SnSe2 on SnS; HSE06 with r2SCAN's spin-orbit shift (remark: unreliable, as it has next to no gap); calculated lower sheet's gap 2.126 eV; calculated upper sheet's gap 1.452 eV
PtSeS on MoTeSe; HSE06 with r2SCAN's spin-orbit shift; calculated lower sheet's gap 1.592 eV; calculated upper sheet's gap 2.111 eV
vertical HfS3/HfS2 heterostructure of monolayers; HSE06 with r2SCAN's spin-orbit shift; calculated lower sheet's gap 2.007 eV; calculated upper sheet's gap 1.937 eV
vertical WSeS/WSe2 heterostructure of monolayers; HSE06 with r2SCAN's spin-orbit shift; calculated lower sheet's gap 1.720 eV; calculated upper sheet's gap 1.904 eV
vertical WS2/Sb2Te2Se heterostructure of monolayers; HSE06 with r2SCAN's spin-orbit shift; calculated lower sheet's gap 0.762 eV; calculated upper sheet's gap 2.044 eV
vertical Mo0.75W0.25Te2/MoSeTe heterostructure of monolayers; HSE06 with r2SCAN's spin-orbit shift; calculated lower sheet's gap 1.592 eV; calculated upper sheet's gap 1.328 eV
PtSSe on PtTeSe; HSE06 with r2SCAN's spin-orbit shift; calculated lower sheet's gap 1.131 eV; calculated upper sheet's gap 2.111 eV
vertical PtSSe/ZrS2 heterostructure of monolayers; HSE06 with r2SCAN's spin-orbit shift; calculated lower sheet's gap 1.981 eV; calculated upper sheet's gap 2.111 eV
vertical WSe2/SbI3 heterostructure of monolayers; HSE06 with r2SCAN's spin-orbit shift; calculated lower sheet's gap 2.416 eV; calculated upper sheet's gap 1.720 eV
vertical PtTeSe/MoTe2 heterostructure of monolayers; HSE06 with r2SCAN's spin-orbit shift; calculated lower sheet's gap 1.367 eV; calculated upper sheet's gap 1.131 eV
PtTeS on WSe2; HSE06 with r2SCAN's spin-orbit shift (remark: unreliable, as it has next to no gap); calculated lower sheet's gap 1.720 eV; calculated upper sheet's gap 1.230 eV
vertical ZrS2/PtSeTe heterostructure of monolayers; HSE06 with r2SCAN's spin-orbit shift (remark: unreliable, as it has next to no gap); calculated lower sheet's gap 1.131 eV; calculated upper sheet's gap 1.981 eV
HfSeS on WSeTe; HSE06 with r2SCAN's spin-orbit shift (remark: unreliable, as it has next to no gap); calculated lower sheet's gap 1.493 eV; calculated upper sheet's gap 1.411 eV
MoS2 on MgAl2S4; HSE06 with r2SCAN's spin-orbit shift; calculated lower sheet's gap 3.018 eV; calculated upper sheet's gap 2.074 eV
vertical PtSSe/WSe2 heterostructure of monolayers; HSE06 with r2SCAN's spin-orbit shift; calculated lower sheet's gap 1.720 eV; calculated upper sheet's gap 2.111 eV
vertical MoSeS/BiOBr heterostructure of monolayers; HSE06 with r2SCAN's spin-orbit shift; calculated lower sheet's gap 3.083 eV; calculated upper sheet's gap 1.938 eV
vertical WSeS/MoTeS heterostructure of monolayers; HSE06 with r2SCAN's spin-orbit shift; calculated lower sheet's gap 1.490 eV; calculated upper sheet's gap 1.904 eV
vertical SnS2/phosphorene heterostructure of monolayers; HSE06 with r2SCAN's spin-orbit shift (remark: unreliable, as it has next to no gap); calculated lower sheet's gap 1.554 eV; calculated upper sheet's gap 2.457 eV
vertical antimonene/MoS2 heterostructure of monolayers; HSE06 with r2SCAN's spin-orbit shift; calculated lower sheet's gap 2.074 eV; calculated upper sheet's gap 1.466 eV
vertical ZrSSe/ZrSe2 heterostructure of monolayers; HSE06 with r2SCAN's spin-orbit shift; calculated lower sheet's gap 1.075 eV; calculated upper sheet's gap 1.376 eV
WSeS on WS2; HSE06 with r2SCAN's spin-orbit shift; calculated lower sheet's gap 2.044 eV; calculated upper sheet's gap 1.904 eV
In2Se3-tet on Mo0.5W0.5Te2; HSE06 with r2SCAN's spin-orbit shift; calculated lower sheet's gap 1.286 eV; calculated upper sheet's gap 1.504 eV
MoSTe on PtSeTe; HSE06 with r2SCAN's spin-orbit shift; calculated lower sheet's gap 1.131 eV; calculated upper sheet's gap 1.490 eV
vertical PtTeS/arsenene heterostructure of monolayers; HSE06 with r2SCAN's spin-orbit shift; calculated lower sheet's gap 2.117 eV; calculated upper sheet's gap 1.230 eV